Simulation summary

Formula, Theory, Remark, Result
Ru(10-15) with adsorbed CHCCC, rev-vdW-DF2, this method missed its lab check, formation energy ΔEf with respect to gaseous CH4 and H2 4.49 eV
Ta monomer at an A step (square microfacet) on Co(0001), transition-state theory on RPBE, the same calculation in r2SCAN+rVV10 missed its lab check on barriers, per-path rate constant for adatom hopping on the terrace at 25 °C 1.1e+08 s⁻¹; per-path rate constant for adatom hopping on the terrace at 100 °C 7.8e+08 s⁻¹; per-path rate constant for adatom hopping on the terrace at 250 °C 7.5e+09 s⁻¹; per-path rate constant for adatom hopping on the terrace at 400 °C 2.6e+10 s⁻¹